Simulation summary

Q: What does DFT (r2SCAN) give for RbAgHgTe2 (rubidium silver mercury telluride) (C2/m)?
A: The mean atomic volume is 35.8 Å³/atom.

Q: What does optB88-vdW give for an indium substitutional on lead in PbSi3 (lead silicide) (P-4m2) (1 of 8 replaced)?
A: The substitution energy is -0.19 eV.

Q: What does DFT (LDA) give for a (10-10)-oriented surface of Sc3ZnAl3Ge2 (scandium zinc aluminum germanide) (P-62m) (11.7 Å thin film)?
A: The computed band gap E_g is 0.00 eV.

Q: What does hybrid DFT (HSE06) give for a neutral vacant lead site (site 2 of 6) in Pb6SnS3Se4 (P1) (28-atom supercell, elemental reference states) (remark: doubtful: it includes the strain energy of another functional's geometry)?
A: The defect formation energy is 1.26 eV.

Q: What does DFT (r2SCAN) give for a (1 1 0)-oriented surface of Pd4Cu5 intermetallic (I4/mmm) (17.0 Å thin film)?
A: The γ_surf is 1.70 J m-2.

Task: estimate the HSE12 result for a (0 0 1)-oriented surface of LiCaSb (lithium calcium antimonide) (Pnma) (16.4 Å thin film).
Answer: IP 2.92 eV

Q: What does PET-OMAD-S (machine-learned potential) give for CdHgSSe (Pmn21)?
A: The formation energy per atom is -0.38 eV atom⁻¹.

Task: estimate the DFT (LDA) result for Ca4Co4BC3 (I4mm) (remark: doubtful: it includes the strain energy of another functional's geometry).
Answer: mixing energy relative to CaCoC and CaCoB in the P4/nmm structure 2.834 meV atom⁻¹

Task: estimate the DFT (PBEsol) result for In2Au2Sn intermetallic (P21/m).
Answer: mean atomic volume 23.9 Å³/atom

Task: estimate the DFT (LDA) result for Cs2TiBr5I (I4mm).
Answer: hole effective mass (harmonic mean over directions) 0.992 m0

Q: What does hybrid DFT (HSE06) give for neutral indium on the aluminum site in InAlAsSb (P3m1) (36-atom supercell, elemental reference states) (remark: doubtful: it includes the strain energy of another functional's geometry)?
A: The defect formation energy is 0.34 eV.

Task: estimate the DFT (r2SCAN) result for the (100) surface of BaAgSb (I41md) (9.4 Å film).
Answer: mean nearest-neighbor separation 2.947 angstrom, vertical distance between the film's topmost and bottommost nuclei 7.462 angstrom and minimum atomic pair distance r_min 2.619 angstrom

Task: estimate the MACE-MPA-0 (machine-learned potential) result for MnPtCo2Ni4B8 (Cm).
Answer: mean atomic volume 8.3 Å³/atom

Q: What does DFT (r2SCAN) give for the (10-10) surface of CaMgPt2Al2 (P-3m1) (3.8 Å film)?
A: The computed band gap E_g is 0.00 eV.

Task: estimate the hybrid DFT (HSE06) result for MgFeAlO4 (magnesium iron aluminum oxide) (Imma) (remark: not the ground state).
Answer: computed band gap E_g 3.96 eV

Task: estimate the BEEF-vdW result for a (1 1 0)-oriented surface of Rb2KCoH6 (rubidium potassium cobalt hydride) (Fm-3m) (11.7 Å thin film).
Answer: electron affinity (EA) 2.51 eV

Q: What does DFT (PBEsol) give for a (100) thin film of HfGe2BiO8 (approximately 10 Å thick, with S on the outermost O sites) (remark: doubtful)?
A: The density of states within about 0.2 eV of the Fermi energy is 0.280 states/eV per atom.

Q: What does GW (G0W0 from r²SCAN) give for the (110) surface of LiAlO2 (I41/amd) (5.5 Å film) (remark: doubtful)?
A: The computed E_g^dir is 7.010 eV.

Task: estimate the WC result for neutral rhodium on the cobalt site in ScRhCoSi2 (scandium rhodium cobalt silicide) (I-4m2) (cell size N_atoms = 25).
Answer: density of states within about 0.4 eV of the Fermi energy 0.488 states/eV per atom

Q: What does revTPSS give for neutral silicon on the hafnium site in HfSiC2 (Pmc21) (32-atom supercell, elemental reference states) (remark: doubtful: it includes the strain energy of another functional's geometry)?
A: The defect formation energy is 0.98 eV.

Q: What does DFT (PBEsol) give for CuAl8 (I4/mmm)?
A: The bulk elastic modulus is 91 GPa.

Task: estimate the DFT (r2SCAN) result for a (1 1 0)-oriented surface of MnFe2Ge (manganese iron germanide) (F-43m) (7.9 Å thin film) (remark: doubtful).
Answer: work function Φ 4.45 eV

Task: estimate the WC result for the (1 0 0) Pb4S3Se surface (Pmmn) (10.5 Å thin film) (remark: doubtful: it includes the strain energy of another functional's geometry).
Answer: γ_surf 0.61 J m-2

Q: What does OFR2 give for neutral interstitial copper in RbK5As2 (rubidium potassium arsenide) (P3m1) (cell size N_atoms = 24)?
A: The computed HOMO-LUMO energy gap ΔE_HL is 0.000 eV.